- Ti3AlO6 (space group No. 146): SevenNet-l3i5 (machine-learned potential) lowest zone-centre optic mode frequency (negative when imaginary) 173.7 cm-1
- rhombohedral antimony, -1% equibiaxial strain in (0001): LDA lowest zone-centre optic mode frequency (negative when imaginary) 107.7 cm-1
- HgZnTe2 (space group No. 160): GGA-PBEsol lowest zone-centre optic mode frequency (negative when imaginary) 26.79 cm-1
- lithium aluminate (space group No. 156): GGA-PBE lowest zone-centre optic mode frequency (negative when imaginary) 172.1 cm-1, ε∞ (isotropic average) 3.075, directionally averaged long-wavelength refractive index 1.754 [experimental value: LiAlO2 (phase not stated): refractive index = 1.6038 (at 589 nm, least principal value)]
- CdHgS2 (space group R3m), +1% uniaxial strain along [11-20]: WC lowest zone-centre optic mode frequency (negative when imaginary) 30.78 cm-1
- nickel oxide (space group No. 131): GGA-PBE lowest zone-centre optic mode frequency (negative when imaginary) 227.1 cm-1
- AlCu (space group No. 187), +1.6% equibiaxial strain in (0001): LDA lowest zone-centre optic mode frequency (negative when imaginary) 184.6 cm-1
- NiAsTe (space group No. 71): PET-OMat-S (machine-learned potential) (remark: doubtful: it relaxed to a cell whose proportions differ from the given one's by over 8%) lowest zone-centre optic mode frequency (negative when imaginary) -99.25 cm-1
- NaBaCeAsO6 (space group No. 216), -1.5% equibiaxial strain in (001): GGA-PBEsol lowest zone-centre optic mode frequency (negative when imaginary) -70.84 cm-1, ε∞ (isotropic average) 5.009, directionally averaged long-wavelength refractive index 2.238
- bismuth monotelluride (space group No. 225), +0.5% equibiaxial strain in (110): GFN1-xTB (tight binding) lowest zone-centre optic mode frequency (negative when imaginary) 156.4 cm-1
- WC-type molybdenum phosphide, applied [1-100]–[11-20] shear of +1.12%: CHGNet 0.3.0 (machine-learned potential) lowest zone-centre optic mode frequency (negative when imaginary) 253.0 cm-1
- Ga3InN4 (space group No. 156): SevenNet-0+D3(BJ) (machine-learned potential) lowest zone-centre optic mode frequency (negative when imaginary) 76.27 cm-1
- V3WO8 (space group No. 65): PET-OMat-S (machine-learned potential) lowest zone-centre optic mode frequency (negative when imaginary) -663.2 cm-1
- Al2AsSb (space group No. 160), +1.5% equibiaxial strain in (0001): PBE+D3(BJ) lowest zone-centre optic mode frequency (negative when imaginary) 59.44 cm-1
- γ-silicon nitride, -1% equibiaxial strain in (001): GGA-PBE lowest zone-centre optic mode frequency (negative when imaginary) 303.6 cm-1, ε∞ (isotropic average) 5.254, directionally averaged long-wavelength refractive index 2.292, optical birefringence (extraordinary minus ordinary) 0.016 [experimental value: unstrained Si3N4 (amorphous): electronic permittivity = 3.8; unstrained Si3N4 (amorphous, noncrystalline): refractive index = 1.998 (at 1240 nm)]
- Mg3ZnO4 (space group No. 12): GGA-PBE lowest zone-centre optic mode frequency (negative when imaginary) 144.3 cm-1